DFT results

## Ga1 In2 Te4 (I-42m, no. 121)
r2SCAN+rVV10 results
mean In Bader volume: 25.2 Å^3
mean Ga Bader volume: 18.4 Å^3
mean Te Bader volume: 43.3 Å^3